| formula | system | theory | remark | separation between the Si under attack and the incoming molecule's Br [Å] |
|---|---|---|---|---|
| hydrogenated amorphous silicon carbide (SiC:H) with 42% H (modelled as Si40C44H60) | reaction Si-CH3 + HBr → Si-Br + CH4 of one molecule with one Si-CH3 bond, at one 1.89 Å bond picked as typical, with the attacked Si bonded to 3 C and 1 Si, and the leaving C to 3 H and 1 Si at angles of 107°, 107° and 119° to the bond, in the product | r2SCAN+rVV10 | the glass is a bond-switching model | 2.29 |